Calculated properties

rev-vdW-DF2 predicts that H loss from adsorbed CH3CH2OH to give CH3CH2O* and H* on Ir(111) after preadsorption of 1.9 C5H5 per nm² (1.61 nm² cell) (remark: the layer has a lower arrangement that the search missed) has an O-H bond length in the transition state (breaking bond) of 1.43 angstrom, a TS imaginary mode frequency with a frozen slab (absolute value) of 941 cm⁻¹, a net Bader charge on the adsorbate in the activated complex of -0.25 e and a ZPE difference between transition state and initial state of -0.18 eV.
rev-vdW-DF2 predicts that the reaction HCOOH* + Cl* → HCOO* + HCl* on Rh(211) precovered with 5.6 Cl per nm² (1.07 nm² cell) (remark: the saddle has no imaginary mode on a rigid slab) has an O-H bond length in the transition state (breaking bond) of 2.41 angstrom, a H···Cl distance in the TS geometry (bond making) of 1.34 angstrom, a net Bader charge on the adsorbate in the activated complex of -0.40 e and a ZPE difference between transition state and initial state of -0.09 eV.
rev-vdW-DF2 gives the reaction HCOOH* → HCOO* + H* on Ru(0001) precovered with 1.3 dmbd per nm² (1.59 nm² cell, dmbd: 2,3-dimethylbutadiene) an O-H bond length in the transition state (breaking bond) of 1.38 angstrom, a TS imaginary mode frequency with a frozen slab (absolute value) of 989 cm⁻¹, a net Bader charge on the adsorbate in the activated complex of -0.44 e and a ZPE difference between transition state and initial state of -0.18 eV.